Simulation summary

CsLi2P (space group R-3m) | DFT (PBEsol) | B0: 23 GPa
ZnLaSn (space group P4/nmm), on the lattice of MgLaSn | r²SCAN-L | DOS within ~0.2 eV of EF: 0.795 states/eV per atom
trigonal InGa₅Bi₆ (space group P3m1, No. 156), -1% biaxial strain in the (0001) plane | PET-OMAD-S (machine-learned potential) (remark: without LO-TO splitting) | highest-frequency Γ mode without LO–TO splitting: 176 cm-1
hexagonal ZrAgSn (space group P6₃mc, No. 186) | DFT (PBEsol) | intrinsic resistivity at 300 K: 58.4 μΩ cm
L10 NiFe (space group P4/mmm), +3.6% shear strain between [001] and [100] | r²SCAN+SOC | DOS within ~0.2 eV of EF: 0.636 states/eV per atom | maximum site-projected spin moment: 2.922 Bohr magnetons | maximum absolute local orbital moment: 0.043 Bohr magnetons; vs experiment: unstrained Fe0.5Ni0.5 (alloy, Fm-3m): ordered moment 2.54 μB (single crystal, for Fe, 300 K, disordered, neutron scattering)
pyrochlore Lu₂Ti₂O₇, at 4.5 GPa | DFT (PBEsol) | lowest zone-center optical phonon frequency (negative if imaginary): 20.90 cm-1 | average high-frequency dielectric constant: 6.091 | polarization-averaged long-wavelength refractive index: 2.468 | refractive index difference ne − no: 0.000
tetragonal ZnNi₂AuN (space group P4/mmm, No. 123), on the lattice of MgNi2AuN | hybrid DFT (HSE06) (remark: doubtful; without LO-TO splitting) | highest-frequency Γ mode without LO–TO splitting: 558 cm-1
dolomite-type BaB₂SnO₆, -1% biaxial strain in the (0001) plane | hybrid DFT (HSE06) | calculated Eg: 5.73 eV